HSE06+D3 run on Au4Sb4P8BrF47 in P1 finished: calculated electronic band gap = 4.75 eV
DFT (r2SCAN) run on Re4Ru12Si16H in R3, no spin finished: calculated electronic band gap = 0.00 eV
DFT (r2SCAN) run on RbHf7N8 in R-3m finished: calculated electronic band gap = 0.00 eV
DFT (r2SCAN) run on MgPt2Si in P6_3/mmc finished: calculated electronic band gap = 0.00 eV
r2SCAN0 run on Sr8Ca7CrO16 in P-1 finished: calculated electronic band gap = 3.99 eV
r2SCAN+rVV10 run on ZnAlSbTe in Pmn21 finished: calculated electronic band gap = 1.82 eV
hybrid DFT (HSE06) run on AgHfF7 in P21 finished: calculated electronic band gap = 2.79 eV
rev-vdW-DF2 run on Lu2SeS2 in R-3m finished: calculated electronic band gap = 2.20 eV
DFT (r2SCAN) run on CsKPd in Pnma finished: calculated electronic band gap = 0.97 eV
optB86b-vdW run on PbBi2O4 in Cmcm finished: calculated electronic band gap = 0.97 eV
hybrid DFT (HSE06) run on lutetium orthoborate (LuBO3) in Pnma finished: calculated electronic band gap = 6.61 eV
DFT (r2SCAN) run on Zn3GeAs2S2 in P-4m2 finished: calculated electronic band gap = 0.66 eV
DFT (r2SCAN) run on TlVO3 in P21/c finished: calculated electronic band gap = 3.10 eV
DFT (r2SCAN) run on SmPtAl in Pnma (remark: 4f levels left out) finished: calculated electronic band gap = 0.00 eV
hybrid DFT (HSE06) run on BeSiN2 in Pmc21 finished: calculated electronic band gap = 6.40 eV
DFT (r2SCAN) run on MgPt3 in R-3m finished: calculated electronic band gap = 0.00 eV
hybrid DFT (HSE06) run on B2SO6 in I-42m finished: calculated electronic band gap = 8.24 eV
DFT (r2SCAN) run on Sr3(BO3)As in P6_3/mmc finished: calculated electronic band gap = 2.48 eV
hybrid DFT (HSE06) run on lanthanum sulfochloride (LaSCl) in F-43m finished: calculated electronic band gap = 4.43 eV
hybrid DFT (HSE06) run on Li31MnO8SCl15 in Cm finished: calculated electronic band gap = 4.33 eV
hybrid DFT (HSE06) run on dialuminum tritelluride (Al2Te3) in Cc finished: calculated electronic band gap = 2.16 eV [expt.: Al2Te3 (phase not stated): band gap = 2.4 eV]
hybrid DFT (HSE06) run on Ba2PtZrO6 in Fm-3m finished: calculated electronic band gap = 3.36 eV
hybrid DFT (HSE06) run on AgAsO3 in Pnn2 finished: calculated electronic band gap = 1.42 eV
hybrid DFT (HSE06) run on gallium monophosphide (GaP) finished: calculated electronic band gap = 2.26 eV [expt.: band gap = 2.26 eV (approximate)]